First-principles data

We ran r2SCAN molecular dynamics on the recoil ejection of Si(OH) from the surface of amorphous Si$_{2}$N$_{2}$O with 1.7 NH$_{2}$, 3.4 OH and 3.4 NH per nm² (21.47 eV recoil of Si(OH) as a whole along the outward surface normal, 1 Si-O and 2 Si-N bonds to the surface, Si 2.26 Å below the highest atom, 1.18 nm² cell, 0 K, single trajectory, departing fragment = kicked atoms plus any ligands still attached, minus any atoms that broke away) (remark: a learned potential made the glass) and found that its Δz$_{frag}$ at t = 67.68 fs is 3.51 Å, its Δz$_{frag}$ at t = 87.48 fs is 4.03 Å, its Δz$_{frag}$ at t = 105.2 fs is 4.51 Å and its Δz$_{frag}$ at t = 126.77 fs is 5.02 Å.

We ran r2SCAN molecular dynamics on the recoil ejection of HfF2 from the surface of fluorinated monoclinic HfO2(-111), with 18.3 F per nm², then modified (O replaced by 2 F: 2.3 per nm²) (kick along the outward normal to the group HfF2 as a whole, which has 5 Hf-F bonds to the surface and whose Hf lies 1.52 Å below the highest atom, 1.31 nm² cell at 0 K, one trajectory after a recoil of 10.04 eV, the departing fragment being the kicked atoms with any ligands that hung on them, less any that have broken away) (remark: may be off, as the trajectory didn't conserve energy well) and found that its Δz$_{frag}$ at t = 231.67 fs is 3.52 Å, its Δz$_{frag}$ at t = 292.24 fs is 4.00 Å and its Δz$_{frag}$ at t = 370.09 fs is 4.50 Å.

We ran r2SCAN molecular dynamics on the recoil ejection of Si(OH)2 from the surface of trimethylsilylated amorphous SiO$_{2}$ (2.1 OSiMe3 and 2.1 OH per nm²) (Si(OH)$_{2}$ given 17.43 eV along the outward surface normal as one unit, bound by 2 Si-O bonds, Si 4.83 Å beneath the top atom, 1.45 nm² cell, T = 0 K, one MD run, leaving fragment counted as the kicked atoms and any ligands that stayed on them, without those that detached) (remark: may be off, as the trajectory didn't conserve energy well; a learned potential made the glass) and found that its Δz$_{frag}$ at t = 86.69 fs is 3.50 Å, its Δz$_{frag}$ at t = 110.51 fs is 4.00 Å, its Δz$_{frag}$ at t = 138.64 fs is 4.50 Å, its Δz$_{frag}$ at t = 182.37 fs is 5.01 Å, its Δz$_{frag}$ at t = 226.12 fs is 5.50 Å and its Δz$_{frag}$ at t = 284.26 fs is 6.01 Å.

We ran r2SCAN molecular dynamics on the recoil ejection of Ti from the surface of fluorinated anatase TiO2(001), with 4.7 terminal F per nm² (kick along the outward normal to the Ti atom, which has 5 Ti-O bonds to the surface and lies 1.67 Å below the highest atom, 1.28 nm² cell at 0 K, one trajectory after a recoil of 15.93 eV, the departing fragment being the kicked atoms with any ligands that hung on them, less any that have broken away) and found that its Δz$_{frag}$ at t = 88.8 fs is 3.51 Å, its Δz$_{frag}$ at t = 121.8 fs is 4.06 Å and its Δz$_{frag}$ at t = 151.75 fs is 4.52 Å.

We ran r2SCAN molecular dynamics on the recoil ejection of ZnF from the surface of F-modified a-InGaZnO$_{4}$ (O → 2 F, 7.7 per nm²), initially bare (kick along the outward normal to the group ZnF as a whole with ligands that it shared with its neighbours, which has 1 Zn-O, 3 Zn-F and 1 F-Ga bonds to the surface and whose Zn lies 1.01 Å below the highest atom, 1.16 nm² cell at 0 K, one trajectory after a recoil of 7.113 eV, the departing fragment being the kicked atoms with any ligands that hung on them, less any that have broken away) (remark: may be off, as the trajectory didn't conserve energy well; a learned potential made the glass) and found that its Δz$_{frag}$ at t = 14.32 fs is 0.56 Å, its Δz$_{frag}$ at t = 28.79 fs is 1.07 Å, its Δz$_{frag}$ at t = 44.3 fs is 1.55 Å, its Δz$_{frag}$ at t = 61.71 fs is 2.01 Å, its Δz$_{frag}$ at t = 85.71 fs is 2.52 Å and its Δz$_{frag}$ at t = 112.61 fs is 3.03 Å.

When the recoil ejection of AlF from the surface of fluorinated α-Al2O3(0001), with 15.3 bridging F per nm², then modified (O replaced by 2 F: 0.7 per nm²) (kick along the outward normal to the group AlF as a whole, which has 3 Al-F bonds to the surface and whose Al lies 1.63 Å below the highest atom, 1.37 nm² cell at 0 K, one trajectory after a recoil of 17.78 eV, the departing fragment being the kicked atoms with any ligands that hung on them, less any that have broken away) is calculated with r2SCAN molecular dynamics, the Δz$_{frag}$ at t = 6.27 fs is 0.53 Å, the Δz$_{frag}$ at t = 12.79 fs is 1.03 Å, the Δz$_{frag}$ at t = 20.15 fs is 1.50 Å, the Δz$_{frag}$ at t = 29.85 fs is 2.00 Å, the Δz$_{frag}$ at t = 43.74 fs is 2.55 Å and the Δz$_{frag}$ at t = 59.68 fs is 3.06 Å.

We ran r2SCAN molecular dynamics on the recoil ejection of AlBr2 from the surface of clean Al(110) surface after addition of 8.9 Br/nm² (AlBr$_{2}$ given 2.983 eV along the outward surface normal as one unit, bound by 2 Al-Br bonds, Al 1.16 Å beneath the top atom, 0.90 nm² cell, T = 0 K, one MD run, leaving fragment counted as the kicked atoms and any ligands that stayed on them, without those that detached) and found that its Δz$_{frag}$ at t = 31.23 fs is 0.53 Å, its Δz$_{frag}$ at t = 66.3 fs is 1.00 Å and its Δz$_{frag}$ at t = 128.63 fs is 1.51 Å.

We ran r2SCAN molecular dynamics on the recoil ejection of ZnF from the surface of wz-ZnO(10$\bar{1}$0) surface, modified from bare by replacing O with 2 F (6.0 nm⁻²) (ZnF (bridging ligands included) given a 12.09 eV kick normal to and out of the surface, 1 Zn-O, 2 Zn-F and 1 F-Zn bonds to the surface, Zn lying 0.75 Å below the top atom, 1.34 nm² lateral cell, 0 K, one MD run, desorbing fragment = kicked atoms with retained ligands, minus any that broke loose) (remark: may be off, as the trajectory didn't conserve energy well) and found that its Δz$_{frag}$ at t = 95.9 fs is 3.52 Å, its Δz$_{frag}$ at t = 121.77 fs is 4.03 Å and its Δz$_{frag}$ at t = 156.18 fs is 4.53 Å.